Computed values

Sc₆Ru₅Ag (Immm) was studied in DFT-r2SCAN, where its energy of formation equals -0.58 eV/atom.

Sr₂NiGe (R3m) was studied in DFT-PBEsol, where its energy of formation equals -0.41 eV/atom.

CdSnPAs (I2₁2₁2₁) was studied in SCAN (remark: doubtful: it includes the strain energy of another functional's geometry), where its energy of formation equals -0.13 eV/atom.

Within DFT-r2SCAN, ScNi₂P₂ (I4/mmm) is found to have an energy of formation of -1.02 eV/atom.

Within SCAN, Hf₆VCN₆ (I4/mmm) (remark: doubtful: it includes the strain energy of another functional's geometry) is found to have an energy of formation of -1.74 eV/atom.

Within DFT-HSE06, FrRbO₄ (C2/m) (remark: doubtful: it includes the strain energy of another functional's geometry) is found to have an energy of formation of -0.44 eV/atom.

Within BEEF-vdW, Sc5SnTe5 (C2/m) (remark: doubtful: it includes the strain energy of another functional's geometry) is found to have an energy of formation of -1.06 eV/atom.

Ru₂PtGa₃ (Cmmm) was studied in DFT-r2SCAN, where its energy of formation equals -0.50 eV/atom.

Within PET-MAD-S 1.6 (machine-learned potential), Sc₅CuSe₈ (F4̄3m) is found to have an energy of formation of -1.73 eV/atom.

MgPrPtIn₃ (Pmma) was studied in DFT-r2SCAN (remark: doubtful: it includes the strain energy of another functional's geometry), where its energy of formation equals -0.75 eV/atom.

ordered ZnZr₀.₅Ti₁.₅O₅ (Cm) was studied in DFT-r2SCAN, where its energy of formation equals -2.94 eV/atom.

In4TeS3 (Pm) was studied in r2SCAN+D3(BJ)-ATM, where its energy of formation equals -0.64 eV/atom.

Within r2SCAN+D3(BJ), a sheet of NbMoS4 (Cm) (1 layer) is found to have an energy of formation of -1.06 eV/atom.

Within MACE-MPA-0 (machine-learned potential), ordered InP₀.₄As₀.₄Sb₀.₂ (Cm) is found to have an energy of formation of -0.20 eV/atom.

Within optB88-vdW, ordered W₃Se₀.₅S₁.₅ (Amm2) (remark: doubtful: it includes the strain energy of another functional's geometry) is found to have an energy of formation of -0.09 eV/atom.

Within DFT-HSE06, V₄AgS₈ (I4̄m2) (remark: doubtful: it includes the strain energy of another functional's geometry) is found to have an energy of formation of -0.78 eV/atom.

Y₈Co₃CuS₄ (Cm) was studied in MACE-MPA-0 (machine-learned potential), where its energy of formation equals -1.12 eV/atom.

ordered CsNa₀.₅Li₀.₅Te₀.₅Se₀.₅ (I2₁2₁2₁) was studied in DFT-PBEsol, where its energy of formation equals -1.08 eV/atom.

Within DFT-r2SCAN, ZrNb₂Co₄Ge₄ (Immm) is found to have an energy of formation of -0.41 eV/atom.

Cu₃AgGe₂S₆ (P1) was studied in PBEsol+D3(BJ) (remark: doubtful: it includes the strain energy of another functional's geometry), where its energy of formation equals -0.34 eV/atom.

Within DFT-r2SCAN, MoVPt₂Se₈ (P2) (remark: doubtful: it includes the strain energy of another functional's geometry) is found to have an energy of formation of -0.53 eV/atom.

TiAg2F8 (P-3m1) was studied in SevenNet-0 (machine-learned potential), where its energy of formation equals -2.06 eV/atom.

Within DFT-PBEsol, TiRuRhZn (P4mm) is found to have an energy of formation of -0.57 eV/atom.

Within DFT-HSE06, Ca₃Ir₄Sn₄ (I4̄3m) (remark: doubtful: it includes the strain energy of another functional's geometry) is found to have an energy of formation of -0.57 eV/atom.

PbSn₄STe₄ (I4/mmm) was studied in PET-OMAD-S (machine-learned potential), where its energy of formation equals -0.33 eV/atom.

TiPt₂Cu (P4/mmm) was studied in MACE-MPA-0 (machine-learned potential), where its energy of formation equals -0.70 eV/atom.

Within DFT-HSE06, MgAlGaHfO₆ (R3) is found to have an energy of formation of -2.92 eV/atom.

Within DFT-PBEsol, BaAg₂GeS₄ (I222) is found to have an energy of formation of -0.81 eV/atom.

Within DFT-r2SCAN, Fe₃Pt₄Ni₂ (C2/m) is found to have an energy of formation of -0.27 eV/atom.

TiMo3 (Fm-3m) was studied in DFT-r2SCAN, where its energy of formation equals -0.11 eV/atom.

Within DFT-r2SCAN, Ba2RuAlO6 (Fm-3m) (remark: not the ground state) is found to have an energy of formation of -2.53 eV/atom.

Cs₂Pt₂NiSe₄ (Fmmm) was studied in DFT-PBEsol, where its energy of formation equals -0.69 eV/atom.